Simulation summary

Calculations on the Fe interstitial next to the H interstitial in Si (silicon) (defect charge +1, Cs point symmetry) with RPBE at r2SCAN's lattice yield an average distance between the defect H and its 2 neighbouring Si atoms in a supercell of 64 lattice sites sampled at a single k-point of 1.675 Å.
With PBEsol at r2SCAN's lattice, we obtain for interstitial H in HfSiO4 in I41/amd (charge -1, C2h symmetry) a mean separation of the defect's hydrogen atom from 2 neighbouring silicon atoms of 1.611 Å.